Simulation summary

V₂TiO₄ in Cmmm (temperature: 300) was studied in Boltzmann equation in r2SCAN+U, where its r2SCAN+U average phonon linewidth-to-frequency ratio at 300 K equals 3.2 % and its relative coherence contribution to the lattice thermal conductivity at 300 K (r2SCAN+U) equals 2.34 %.

KO₃ in I4/mcm was studied in Boltzmann equation in r2SCAN+U, where its r2SCAN+U average phonon linewidth-to-frequency ratio at 300 K equals 78.5 %.